* gas-phase electron–TaOI collision process yielding the TaO⁺ fragment ion, a neutral I atom and 2 free electrons: CCSD(T)//ωB97X-D3(BJ) (remark: not checked against measurements; includes a large, rough spin-orbit shift; a ground state's spin is unsure) 0 K thermochemical threshold energy 10.72 eV
* wurtzite GaN [P63mc], interstitial N, net spin 2 μB at charge +1 and 1 μB at charge 0: HISS mass-weighted displacement ΔQ between charge states +1 and 0 2.29 amu^½ Å, ΔR<sub>max</sub> between charge states +1 and 0 0.28 Å
* clean W(110) surface, reaction MoCp2H2 → MoH(C5H5)2* + H* (MoCp2H2 = bis(cyclopentadienyl)dihydridomolybdenum) at a full inhibitor layer of (dimethylamino)trimethylsilane (bound by SiMe3(NMe2) → SiC5H14N* + ½ H2; 2.0 per nm²), 1.48 nm² supercell: r2SCAN+rVV10 (remark: the inhibitors move aside, over an unknown barrier) d<sub>TS</sub>(Mo–H), reacting atoms 2.23 Å, d<sub>TS</sub>(Mo–W), reacting atoms 2.89 Å, d<sub>TS</sub>(H–W), reacting atoms 2.26 Å
* Sr-doped polar orthorhombic Hf<sub>0.5</sub>Zr<sub>0.5</sub>O<sub>2</sub> (Pca2₁) with Sr on 3.12% of cation sites and charge-compensating vacancies on 1.56% of O sites, stress-free, Zr<sub>16</sub>Hf<sub>15</sub>SrO<sub>63</sub> SQS supercell, one configuration: PBEsol (remark: not checked against measurements) calculated electronic band gap (counting any defect levels) 3.59 eV
* NiSi<sub>2</sub> [Fm-3m], isolated 1.24 nm thick (111) slab, atomic layers: 12, termination: Si on Ni (both surfaces), as-cut outer layer spacing: 0.78 Å, adsorbate: Cl (ordered, top surface), coverage: 8 atoms/nm², temperature: 300 K, current direction: [1-21]: RPBE on rescaled r2SCAN geometries (remark: not checked against measurements) ballistic conductance per unit width for a Fermi level shift of -0.2 eV 8.29 G₀/nm, ballistic conductance per unit width for a Fermi level shift of -0.1 eV 7.57 G₀/nm, ballistic conductance per unit width for a Fermi level shift of +0.1 eV 8.43 G₀/nm, ballistic conductance per unit width for a Fermi level shift of +0.2 eV 8.80 G₀/nm
* the gas-phase reaction Zn(iPr)2 + HF → Zn(iPr)F + C3H8: CCSD(T)//PBE0-D3(BJ) (remark: not checked against measurements) molar enthalpy of reaction, Δ_rH_m, at 298 K -112.9 kJ/mol
* asymmetric (1 0 1)/(-5 -1 -2) GB with 70° misorientation in Os<sub>2</sub>Al<sub>3</sub>-type Ru<sub>2</sub>Al<sub>3</sub>: r2SCAN largest interstitial site radius, center to nearest nucleus 2.18 Å
* gaseous MoF5, name: molybdenum pentafluoride: binary-encounter-Bethe (BEB) theory on Hartree-Fock orbitals with an ωB97M-V threshold (remark: not checked against measurements; Hartree-Fock's electronic state may differ from DFT's) electron-impact ionization rate constant (Maxwellian EEDF, T<sub>e</sub> = 2 eV) 2.4e-17 m³/s, electron-impact ionization rate constant (Maxwellian EEDF, T<sub>e</sub> = 3 eV) 2.7e-16 m³/s, electron-impact ionization rate constant (Maxwellian EEDF, T<sub>e</sub> = 5 eV) 3e-15 m³/s, electron-impact ionization rate constant (Maxwellian EEDF, T<sub>e</sub> = 10 eV) 2.7e-14 m³/s